First-principles data

wurtzite Al0.75Sc0.25N alloyed with B at 2.08% of the cation sites, zero stress, one Al35Sc12BN48 special quasirandom structure (SQS) by HSE06 => static k value perpendicular to the c-axis at fixed strain 9.08, ε∥(0) for E ∥ c at fixed strain 12.10
wurtzite AlN with B on 16.7% of the cation sites, (0001) film at -2% biaxial strain, one quasi-random Al40B8N48 cell by r2SCAN (remark: not checked against measurements) => static k value perpendicular to the c-axis at fixed strain 8.09, ε∥(0) for E ∥ c at fixed strain 12.15
Ca-Ta co-doped wurtzite GaN with 33.3% Ca and 16.7% Ta on the cation sites, zero stress, one Ga24Ca16Ta8N48 special quasirandom structure (SQS) by PBEsol (remark: not checked against measurements) => static k value perpendicular to the c-axis at fixed strain 13.35, ε∥(0) for E ∥ c at fixed strain 15.38
wurtzite Al0.67Sc0.33N alloyed with Y at 16.7% of the cation sites, (0001) growth plane, 0% biaxial strain, disorder represented by a single quasi-random Al24Sc16Y8N48 supercell by LDA (remark: not checked against measurements) => static k value perpendicular to the c-axis at fixed strain 11.05, ε∥(0) for E ∥ c at fixed strain 17.16
wurtzite Ga0.75Sc0.25N with La on 2.08% of the cation sites, stress-free, one quasi-random Ga35Sc12LaN48 cell by PBEsol (remark: not checked against measurements) => static k value perpendicular to the c-axis at fixed strain 11.42, ε∥(0) for E ∥ c at fixed strain 13.87
wurtzite AlN with Zr on 6.25% of the cation sites and compensating vacancies on 2.08% of the cation sites, (0001) film at -1% biaxial strain, one quasi-random Al44Zr3N48 cell by r2SCAN+rVV10 (remark: not checked against measurements) => static k value perpendicular to the c-axis at fixed strain 8.22, ε∥(0) for E ∥ c at fixed strain 11.61
Mg-Sn co-doped wurtzite AlN with 4.17% Mg and 4.17% Sn on the cation sites, zero stress, one Al44Mg2Sn2N48 special quasirandom structure (SQS) by PBEsol => static k value perpendicular to the c-axis at fixed strain 8.47, ε∥(0) for E ∥ c at fixed strain 10.09
wurtzite AlN with Cr on 8.33% of the cation sites, stress-free, one quasi-random Al44Cr4N48 cell by r2SCAN+rVV10 (remark: the cell is held, and may deform if free) => static k value perpendicular to the c-axis at fixed strain 9.17, ε∥(0) for E ∥ c at fixed strain 10.17
wurtzite Al0.67Sc0.33N alloyed with La at 8.33% of the cation sites, (0001) growth plane, -2% biaxial strain, disorder represented by a single quasi-random Al28Sc16La4N48 supercell by LDA (remark: not checked against measurements) => static k value perpendicular to the c-axis at fixed strain 11.82, ε∥(0) for E ∥ c at fixed strain 15.04
Be-Si co-doped wurtzite GaN with 8.33% Be and 8.33% Si on the cation sites, zero stress, one Ga40Be4Si4N48 special quasirandom structure (SQS) by r2SCAN (remark: not checked against measurements) => static k value perpendicular to the c-axis at fixed strain 9.75, ε∥(0) for E ∥ c at fixed strain 11.01
Mg-Zr co-doped wurtzite AlN with 8.33% Mg and 8.33% Zr on the cation sites, zero stress, one Al40Mg4Zr4N48 special quasirandom structure (SQS) by HSE06 => static k value perpendicular to the c-axis at fixed strain 8.52, ε∥(0) for E ∥ c at fixed strain 11.15
wurtzite GaN alloyed with Sc at 50% of the cation sites, (0001) growth plane, -2% biaxial strain, disorder represented by a single quasi-random Ga24Sc24N48 supercell by LDA (remark: not checked against measurements) => static k value perpendicular to the c-axis at fixed strain 11.18, ε∥(0) for E ∥ c at fixed strain 14.13